Q: What does r2SCAN give for Hf2(PO4)2(SO4) [Cc]?
A: The S–O nearest-neighbor distance is 1.46 angstrom, the P–O nearest-neighbor distance is 1.52 angstrom and the Hf–O nearest-neighbor distance is 1.98 angstrom.

Task: estimate the r²SCAN+rVV10 result for orthorhombic Te [No. 58].
Answer: reflectivity (450 nm) 68 %, reflectivity (550 nm) 66 %, reflectivity (633 nm) 64 % and reflectivity (650 nm) 65 %

Task: estimate the r²SCAN shifted to the HSE06 gap result for trigonal Ac3Cu2AlO9 [No. 164].
Answer: long-wavelength index of refraction 2.72, high-frequency dielectric constant 7.40, real part of the complex refractive index at 589 nm 3.67, optical birefringence (λ → ∞) 0.015, Δn at 589 nm 0.338 and optical absorption edge at 1 μm⁻¹ (direct transitions only) 2.05 eV

Q: What does r2SCAN give for tetragonal Y2CoIrB2N2 [No. 115]?
A: The bulk modulus K is 215 GPa.

Task: estimate the HSE06 result for trigonal KGaPH [No. 156].
Answer: calculated band-gap energy 2.8 eV

Q: What does r2SCAN give for monoclinic Mg2Ag2Ga [No. 12]?
A: The ρλ figure of merit along the worst transport axis is 18.4 ×10⁻¹⁶ Ω m².

Q: What does r²SCAN+rVV10 give for orthorhombic Sr2MgAs2 [No. 72]?
A: The mean net atomic charge of Sr from Bader analysis is 1.42 e, the mean net atomic charge of Mg from Bader analysis is 1.56 e and the mean net atomic charge of As from Bader analysis is -2.20 e.

Q: What does r2SCAN give for PdAu3Al [C2/m]?
A: The mean net atomic charge of Pd from Bader analysis is -0.51 e, the mean net atomic charge of Au from Bader analysis is -0.50 e and the mean net atomic charge of Al from Bader analysis is 2.02 e.

Task: estimate the r²SCAN+rVV10 result for Ba5Bi2 [C2/c].
Answer: electron population outside the atomic regions per formula unit 0.06

Task: estimate the r2SCAN result for rhombohedral LiTbSe2 [No. 166].
Answer: Vzz(Li) 0.016 ×10²¹ V/m², (Vxx − Vyy)/Vzz at the Li site 0.00, size of the Li NMR quadrupolar coupling CQ 0.015 MHz, highest zero-field quadrupole resonance frequency of the Li nuclei 0.008 MHz, Vzz(Se) -0.37 ×10²¹ V/m² and (Vxx − Vyy)/Vzz at the Se site 0.00

Q: What does r2SCAN give for orthorhombic FeNi2Rh3 [No. 65]?
A: The mean atoms-in-molecules (AIM) basin volume for Fe is 10.1 Å3, the mean atoms-in-molecules (AIM) basin volume for Ni is 10.6 Å3 and the mean atoms-in-molecules (AIM) basin volume for Rh is 15.0 Å3.

Q: What does r²SCAN+rVV10 give for trigonal ZnTe [No. 164]?
A: The me* is 0.17 m_0.
As measured, ZnTe (F-43m) has an electron mass of 0.124 m_e (conduction band edge).

Task: estimate the r2SCAN result for the Mössbauer signal from 193Ir nuclei in tetragonal V2CrIr9 [No. 123].
Answer: average isomer shift relative to Ir metal 0.69 mm/s

Task: estimate the r²SCAN+rVV10 result for tetragonal Rb2HfI2Cl4 [No. 139].
Answer: energy above the convex hull 20 meV atom⁻¹, cohesive energy 3.85 eV per atom, calculated density 4.13 g/cm3 and E_form (SOC) -2.012 eV per atom

Task: estimate the r2SCAN result for Cs2RhF6 [I4/mmm].
Answer: stiffness coefficient c11 27.6 GPa, stiffness coefficient c12 13.1 GPa, stiffness coefficient c13 12.7 GPa, stiffness coefficient c33 26.8 GPa, stiffness coefficient c44 7.1 GPa and stiffness coefficient c66 6.5 GPa

Q: What does r2SCAN give for YRh2In2 [P21/m]?
A: The Vzz(Y) is 12.6 ×10²¹ V/m² and the (Vxx − Vyy)/Vzz at the Y site is 0.41.

Task: estimate the r2SCAN result for tetragonal RbK2Mg2F7 [No. 139].
Answer: non-SOC r2SCAN band gap 7.66 eV

Task: estimate the HSE06 result for tetragonal CoGaRhO4 [No. 91].
Answer: calculated band-gap energy 3.5 eV

Task: estimate the r²SCAN+rVV10 result for orthorhombic EuI2 [No. 62].
Answer: 5d-projected electron count per Eu site in the occupied bands 1.3, 4f-projected electron count per Eu site in the occupied bands 7.0, DOS-weighted average of E − E_VBM over occupied Eu 4f states -0.11 eV, 5p-projected electron count per I site in the occupied bands 5.3 and DOS-weighted average of E − E_VBM over occupied I 5p states -3.75 eV

Task: estimate the r²SCAN+rVV10 result for monoclinic C10H14O2 [No. 9].
Answer: energy separation ΔE to the next valence band 0.00 eV

Task: estimate the r²SCAN+rVV10 result for RbLiRuCl6 [P312].
Answer: net magnetization 0.2 μ_B/atom

Task: estimate the r2SCAN result for orthorhombic Pt4SnSb3 [No. 25].
Answer: 5d-projected electron count per Pt site in the occupied bands 9.0, occupied Pt 5d band centre relative to EF -3.93 eV, 5s-projected electron count per Sn site in the occupied bands 1.5, occupied Sn 5s band centre relative to EF -7.87 eV, 5p-projected electron count per Sn site in the occupied bands 2.5 and occupied Sn 5p band centre relative to EF -3.99 eV

Q: What does r²SCAN+rVV10 give for Y3HfBi5 [P63/mcm]?
A: The Vzz(Y) is 1.86 ×10²¹ V/m², the (Vxx − Vyy)/Vzz at the Y site is 0.55, the Vzz(Hf) is -18.4 ×10²¹ V/m², the (Vxx − Vyy)/Vzz at the Hf site is 0.00, the size of the Hf NMR quadrupolar coupling CQ is 1496 MHz and the highest zero-field quadrupole resonance frequency of the Hf nuclei is 320 MHz.

Task: estimate the r2SCAN result for tetragonal CuAu3 [No. 139].
Answer: density of states at the Fermi energy including spin-orbit interaction 0.27 per eV per atom